Calculated properties

With HSE06 hybrid DFT, we obtain for Li3 P1 Te4 [I-42m] a volume of 29.6 Å³ per atom.
Calculations on ordered MgS0.5Te0.5 [P3m1] with DFT-LDA yield a volume of 27.2 Å³ per atom.
With DFT (PBEsol), we obtain for Au1 Cu1 Sn8 [C222] a lowest optical phonon at the zone centre (negative if imaginary) of 33.39 cm⁻¹.
Calculations on Ag1 Hg1 P1 Te4 [Pc] with r2SCAN+D3(BJ)-ATM yield an electron effective mass of 0.11 electron masses.